Simulation summary

tetragonal FeNiPt6 (I4/mmm) | v2-sregTM | electronic DOS in a window of about ±0.2 eV centered on the Fermi energy: 0.753 states/eV per atom | spin polarization near E_F: -21.37 % | largest atomic spin magnetic moment: 3.239 Bohr magnetons
hexachlorobenzene (C6Cl6) | rVV10 | effective mass of electrons: 0.75 m₀
hexagonal K2Cu (P6/mmm) | HSE06 | E_f: 0.5 eV atom⁻¹
Hf4CdC2As (P-6m2) | rMGGAC | electronic DOS in a window of about ±0.2 eV centered on the Fermi energy: 0.425 states/eV per atom
monoclinic AuSi4Sb2 (C2/m), biaxial ε_∥ = +2%, (001) plane | PBEsol | V/N: 22 A^3/atom
tetragonal PbZn4Se5 (I-4m2) | AM05 | effective mass of electrons: 0.42 m₀
monoclinic ordered Sb2S0.5Se2.5 (C2/m) | PET-OMAD-S (machine-learned potential) | Hill shear modulus: 17.27 GPa | Hill-averaged Young's modulus: 43.90 GPa | Poisson's ratio (Voigt–Reuss–Hill average): 0.271 | isotropic aggregate V_P: 3.136 km s⁻¹ | shear sound speed (polycrystalline): 1.758 km s⁻¹ | θ_D^el: 193.8 K
AsTe2 (R-3m), on the lattice of AsSe2 | OFR2 | electronic DOS in a window of about ±0.2 eV centered on the Fermi energy: 0.554 states/eV per atom
tetragonal TiNi6Pb (P4/mmm) | r2SCAN | electronic DOS in a window of about ±0.2 eV centered on the Fermi energy: 0.450 states/eV per atom | Hill shear modulus: 82.55 GPa | Hill-averaged Young's modulus: 215.5 GPa | C11: 268.8 GPa | C12: 145.6 GPa | C13: 144.1 GPa
monoclinic Ti2WMoC4 (C2/m) | optB88-vdW | electronic DOS in a window of about ±0.2 eV centered on the Fermi energy: 0.339 states/eV per atom
rhombohedral Mo3Si4C7 (R3m) | SevenNet-l3i5 (machine-learned potential) | C11: 355.7 GPa | C12: 173.2 GPa | C13: 165.7 GPa | C33: 339.1 GPa | C44: -260.5 GPa
cubic ordered V3Ge0.5Si0.5 (Pm-3), 6 GPa | r2SCAN (remark: doubtful: two programs disagree under PBEsol) | refractive index n (λ = 589 nm): 3.931 | imaginary part of the refractive index at 589 nm: 3.907 | imaginary part of the refractive index at 193 nm: 2.183
hexagonal ordered TiTe0.5Se0.5 (P-6m2) | SevenNet-l3i5 (machine-learned potential) | V/N: 19 A^3/atom
Mn4FeNi3 (Pmmm), +2% uniaxial strain along [010] | r2SCAN | net magnetic moment μ: 2.4 μ_B/atom
Ta3NbN4 (Imm2), +1% biaxial strain in the (010) plane | PBEsol | V/N: 11 A^3/atom
orthorhombic NbNiSi (Imm2) | r2SCAN | crystal density: 7.401 g/cc | avg. NN distance r_NN: 2.379 Å | unit cell dimension a: 3.765 Å | unit-cell edge length b: 6.317 Å | unit-cell parameter c: 6.781 Å | smallest separation between any nickel atom and another atom: 2.226 Å
monoclinic Cu2Ga2S3Te (C2) | HSE06 | E_f: -0.6 eV atom⁻¹
orthorhombic Fe3Al2 (Fdd2), (010)-plane biaxial strain: -2.4%, cell clamped out of plane | PBEsol (remark: doubtful) | strain energy per atom: 17.29 meV/atom
tetragonal CsRbMnCl4Br2 (I-4m2) | TASK | net magnetic moment μ: 0.3 μ_B/atom
tetragonal Ba2HfTaO6 (P4/mmm), biaxial ε_∥ = -1%, (110) plane | PBEsol | V/N: 14 A^3/atom
tetragonal NdPd2Sn2 (I4/mmm) | PBEsol+SOC | net magnetic moment μ: 0.7 μ_B/atom
orthorhombic Ta5VCoSb (Pmm2) | PBEsol+DMFT | maximum long-time d-shell magnetic moment in the paramagnetic phase: 0.648 Bohr magnetons | largest unscreened (instantaneous) d-shell local moment: 1.978 Bohr magnetons | mass enhancement factor: 1.311
orthorhombic AuZn5 (Cmmm) | TPSS | calculated band-gap energy: 0.0 eV
rhombohedral SnB2VO6 (R-3), -2.4% strain along the [0001] axis, no transverse cell relaxation | PBEsol | electronic DOS in a window of about ±0.2 eV centered on the Fermi energy: 0.504 states/eV per atom | spin polarization near E_F: 100 % | largest atomic spin magnetic moment: 0.851 Bohr magnetons | strain energy per atom: 2.452 meV/atom | σ_uniaxial (tensile > 0): -2.898 GPa